Compound & Symmetry & Method & Remark & Highest zone-center phonon [cm-1] \\
\hline
HfTaNbC3 & Imm2 & PET-OMAD-S (machine-learned potential) & without LO-TO splitting & 648 \\
B2NP & R3m & PET-MAD-S 1.6 (machine-learned potential) & without LO-TO splitting & 1010 \\